DFT results

crystal; symmetry; method; remark; net spin moment [μB/atom]
GdHgPd; P-62m; r²SCAN; -; 2.48
nadorite (ClO2PbSb); -; HSE06+D3; -; 0.00
BaCsI6Lu; P312; PBE; -; 0.00
MnV; Pm-3m; r2SCAN+rVV10; -; 0.10
LaPtAlSi2; I4mm; r²SCAN; -; 0.00
F6LiTa; P42/m; r²SCAN; -; 0.00
GdKNaO5Ta; P4/nmm; r²SCAN; -; 0.78
CsAu; Pnma; r2SCAN+rVV10; -; 0.00
In2Mo3O12; R3; PBE; -; 0.00
C3SbTa5; P-3m1; r2SCAN+rVV10; -; 0.00
KTlI2; Cmm2; r²SCAN; -; 0.00
GaPt3; P4/mbm; PBE; -; 0.00
B2BeCo; Pmc21; r²SCAN; -; 0.00
InMn3O4; P-43m; r²SCAN; -; 0.00
AlB6TiV; P-6m2; PBE; -; 0.00
Ni3Pb2S2; I213; PBE; -; 0.00
Ga3Lu3Pd2Rh; P-62m; r²SCAN; -; 0.00
Al2AsY; P4/mmm; r²SCAN; -; 0.00
CrMn3S4; Pmn21; r²SCAN; -; 0.12
O4PoPt; C2/c; r2SCAN+rVV10; -; 0.00
Bi2Cs2Se6Zr; P-31m; r2SCAN+rVV10; -; 0.00
BiLiSr; Pnma; HSEsol; -; 0.00
ScRhBi; P-62m; r²SCAN; -; 0.00
GaV7; Pm-3; PBE; -; 0.00
BiSnY2Zn; P63/mmc; r²SCAN; -; 0.00
CdMn3N; Pm-3m; r²SCAN; the magnetic order is undecided; 2.09
CsY2CuTe4; Cmcm; r²SCAN; -; 0.00
BrCs2H; Pmma; r2SCAN+rVV10; -; 0.00
KO2Tb; R-3m; r²SCAN; 4f moments left out; 0.00
RuB3; P-6m2; r²SCAN; -; 0.00
CrLiO4Tc; Cmc21; HSE06; -; 0.00
Co7Al; P-6m2; r²SCAN; -; 1.45